Calculated properties

* TiAu$_2$ [I4/mmm], substitutional Mg impurity at the Au site, 1-in-18 replacement: DFT (r2SCAN) substitution energy E$_{sub}$ 0.7 eV
* Ni$_4$Cu$_3$Zn [I4/mmm], substitutional In impurity at the Zn site, 1-in-4 replacement: r2SCAN+SOC substitution energy E$_{sub}$ 0.1 eV